First-principles data

Q: What does r²SCAN+rVV10 give for Fm-3m K2O(111) on Fd-3m Si(111)?
A: The shortest distance across is 3.34 Å.

Q: What does r²SCAN+rVV10 give for P6422 TaSi2(0001) on R-3m Sr2NI(0001)?
A: The shortest distance across is 2.92 Å and the interface dipole is 0.543 eV.

Task: estimate the r²SCAN+rVV10 result for a TiN (100)/Zn$_{3}$P$_{2}$ (001) junction.
Answer: shortest distance across 2.00 Å and interface dipole -0.209 eV

Q: What does r²SCAN+rVV10 give for a CoGe (100)/FeF$_{2}$ (101) junction?
A: The shortest distance across is 2.09 Å and the interface dipole is 0.265 eV.

Task: estimate the r²SCAN+rVV10 result for a Fe (110)/4H SiC (10-10) junction.
Answer: shortest distance across 2.02 Å and interface dipole 0.178 eV

Q: What does r²SCAN+rVV10 give for a Ti$_{2}$AlC (0001)/SrSi$_{6}$N$_{8}$ (010) junction?
A: The shortest distance across is 2.07 Å and the interface dipole is 0.666 eV.

Q: What does r²SCAN+rVV10 give for Fm-3m Ag(100) on Pnma BaCeO3(010)?
A: The shortest distance across is 2.40 Å and the interface dipole is 1.84 eV.

Q: What does r²SCAN+rVV10 give for a Ti$_{2}$AlN (0001)/ScAl$_{3}$C$_{3}$ (0001) junction?
A: The shortest distance across is 2.85 Å and the interface dipole is 2.54 eV.

Task: estimate the r²SCAN+rVV10 result for P4/mmm MnIr(110) on R-3m RbNdO2(10-14).
Answer: shortest distance across 1.94 Å and interface dipole 3.07 eV

Q: What does r²SCAN+rVV10 give for a TaAs (101)/Li$_{2}$CeN$_{2}$ (10-11) junction?
A: The shortest distance across is 2.01 Å and the interface dipole is 2.54 eV.

Task: estimate the r²SCAN+rVV10 result for Fm-3m Pd(100) on Cmc21 K2Se3(010).
Answer: shortest distance across 2.40 Å and interface dipole 1.24 eV

Task: estimate the r²SCAN+rVV10 result for a Rh (111)/Lu$_{2}$SiO$_{5}$ (11-1) junction.
Answer: shortest distance across 2.05 Å and interface dipole 1.72 eV

Q: What does r²SCAN+rVV10 give for a FeNi$_{3}$ (111)/rhombohedral Al$_{2}$O$_{3}$ (0001) junction?
A: The shortest distance across is 2.09 Å and the interface dipole is 0.906 eV.

Q: What does r²SCAN+rVV10 give for a Ni$_{3}$S$_{2}$ (10-11)/CaTe (100) junction?
A: The shortest distance across is 2.68 Å and the interface dipole is 0.812 eV.

Q: What does r²SCAN+rVV10 give for Pnnm CrB4(001) on P42/mnm TiO2(101)?
A: The shortest distance across is 1.45 Å and the interface dipole is 0.129 eV.

Q: What does r²SCAN+rVV10 give for P63/mmc Ta2GaC(0001) on F-43m ZnSe(110)?
A: The shortest distance across is 2.52 Å and the interface dipole is 1.02 eV.